Mo5W (space group C2/m, monoclinic), same cell size and shape as Mn5W by DFT-PBEsol → average nearest-neighbor distance ⟨d_NN⟩ 2.460 angstrom, average nearest-neighbor distance at the 14-coordinate Mo site 2.632 angstrom
δ′-NbN (space group P6_3/mmc, hexagonal), +1.6% strain along [0001], no Poisson relaxation by DFT-r2SCAN → average nearest-neighbor distance ⟨d_NN⟩ 2.225 angstrom, shortest center-to-vertex distance in the N coordination polyhedron 2.225 angstrom, maximum distance from N to its first-shell neighbors 2.225 angstrom
LaPdAg2 (space group R3m), on the lattice of LaPdCu2 by DFT-r2SCAN → average nearest-neighbor distance ⟨d_NN⟩ 2.671 angstrom, mean first-shell distance at the Ag site 2.777 angstrom
Sc3Ni2Zn (space group P4/mmm, tetragonal), (100) plane strained biaxially by +2.4%, remaining dimensions unchanged by DFT-PBEsol → average nearest-neighbor distance ⟨d_NN⟩ 2.768 angstrom, shortest center-to-vertex distance in the Zn coordination polyhedron 2.908 angstrom, maximum distance from Zn to its first-shell neighbors 3.320 angstrom
PbGe3Si (space group Imm2, orthorhombic), +3% strain along [010], no Poisson relaxation by DFT-r2SCAN → average nearest-neighbor distance ⟨d_NN⟩ 2.531 angstrom, shortest center-to-vertex distance in the Ge coordination polyhedron 2.492 angstrom, maximum distance from Ge to its first-shell neighbors 2.703 angstrom
CuPt-ordered Ga2PAs, (0001) plane strained biaxially by +1%, remaining dimensions unchanged by DFT-r2SCAN → average nearest-neighbor distance ⟨d_NN⟩ 2.397 angstrom, shortest center-to-vertex distance in the As coordination polyhedron 2.441 angstrom, maximum distance from As to its first-shell neighbors 2.459 angstrom
GeSi2C2Sn (space group P3m1), +3.6% shear strain between [1-100] and [11-20] by DFT-r2SCAN → average nearest-neighbor distance ⟨d_NN⟩ 2.045 angstrom, shortest center-to-vertex distance in the Sn coordination polyhedron 2.153 angstrom, maximum distance from Sn to its first-shell neighbors 2.218 angstrom
La2Ge2Se (space group R-3m, rhombohedral), same cell size and shape as La2Ge2Te by DFT-r2SCAN → average nearest-neighbor distance ⟨d_NN⟩ 2.982 angstrom, average nearest-neighbor distance at the 6-coordinate Se site 3.264 angstrom